clean Ir(111), band of the antisymmetric C-H stretch of CH3 bonded to Pt (4 modes per cell) at the reacting site after the step Pt(MeCp)Me3 → Pt(MeCp)Me2* + Me*, computational cell 1.0 nm² in area by r2SCAN+rVV10 (remark: such values missed their lab check in r2SCAN+rVV10; other bonds also changed, which the equation doesn't show; the product may have lower forms) => lowest harmonic frequency in the band 3095 1/cm, highest harmonic frequency in the band 3118 1/cm
clean Mo(110), band of the symmetric C-H stretch of CH3 bonded to C (2 modes per cell) at the reacting site after the step SiH3(NiPr2) → SiH3* + NiPr2*, computational cell 1.1 nm² in area by r2SCAN+rVV10 (remark: such values missed their lab check in r2SCAN+rVV10; the product may have lower forms) => lowest harmonic frequency in the band 3016 1/cm, highest harmonic frequency in the band 3022 1/cm
α-cristobalite SiO2(101) with 4.9 single silanols per nm², band of the bend of OH bonded to Hf and Si (mixed with the Si-O stretch of OH bonded to Si; bend of OH bonded to Si; the higher in wavenumber of 2 such; 2 modes per cell) at the reacting site before the step Hf-O-H* + ZrCl4 → Hf-O-ZrCl3* + HCl (earlier: HfCl4 binds at O-H and loses Cl as HCl, then H2O replaces the grafted group's Cl with OH, releasing HCl (three times)), 1.6 nm² cell by r2SCAN+rVV10 (remark: such values missed their lab check in r2SCAN+rVV10) => lowest harmonic frequency in the band 998 1/cm, highest harmonic frequency in the band 1016 1/cm, ν̃_harm (E ⊥ surface) 998 1/cm, harmonic frequency for in-plane polarization 1005 1/cm
clean Al(111), band of the antisymmetric deformation of CH3 bonded to Si (6 modes per cell) at the reacting site after the step SiMe3(NMe2) → SiMe3* + NMe2*, computational cell 1.1 nm² in area by r2SCAN+rVV10 (remark: such values missed their lab check in r2SCAN+rVV10; the product may have lower forms) => lowest harmonic frequency in the band 1423 1/cm, highest harmonic frequency in the band 1449 1/cm
a-InGaZnO4 terminated by OH at an areal density of 6.9 nm⁻², band of the Ga-O stretch of OH bonded to Ga (mixed with the Sn-O stretch of O bonded to Ga, In and Sn; Ga-O stretch of O bonded to Ga, In and Sn; 2 modes per cell) at the reacting site after the step O-SnMe3* + H2O → O-SnMe2(OH)* + CH4 (earlier: SnMe4 binds at O-H and loses Me as CH4), computational cell 1.2 nm² in area by r2SCAN+rVV10 (remark: such values missed their lab check in r2SCAN+rVV10; one small patch, and a learned potential made the glass; the product may have lower forms) => lowest harmonic frequency in the band 657 1/cm, highest harmonic frequency in the band 663 1/cm
(2×1)-reconstructed Si(100) surface with each dimer atom capped by a single H, band of the bend of SiH bonded to three Si (8 modes per cell) at the reacting site after the step Si-H* + Ru(EtCp)(dmpd) → Si-Ru(EtCp)* + Hdmpd (dmpd = 2,4-dimethylpentadienyl), computational cell 1.2 nm² in area by r2SCAN+rVV10 (remark: the product may have lower forms) => lowest harmonic frequency in the band 598 1/cm, highest harmonic frequency in the band 642 1/cm
W(110) with a (2×1) half-layer of O in threefold hollows, band of the rock of CH3 bonded to Si (mixed with the antisymmetric Si-C stretch of CH3 bonded to Si; the 2nd highest in wavenumber of 3 such; 2 modes per cell) at the reacting site after the step SiMe3(NMe2) → SiMe3* + NMe2*, computational cell 1.1 nm² in area by r2SCAN+rVV10 (remark: such values missed their lab check in r2SCAN+rVV10; the product may have lower forms) => lowest harmonic frequency in the band 757 1/cm, highest harmonic frequency in the band 767 1/cm
hydroxylated monoclinic HfO2(-111), with 2.3 terminal OH and 2.3 bridging OH per nm², band of the antisymmetric Mo-O stretch of O bonded to Hf and Mo (2 modes per cell) at the reacting site before the step O-MoO2Cl* + H2O → O-MoO2(OH)* + HCl (earlier: MoO2Cl2 binds at O-H and loses Cl as HCl), 1.3 nm² cell by r2SCAN+rVV10 (remark: such values missed their lab check in r2SCAN+rVV10) => lowest harmonic frequency in the band 812 1/cm, highest harmonic frequency in the band 832 1/cm, ν̃_harm (E ⊥ surface) 829 1/cm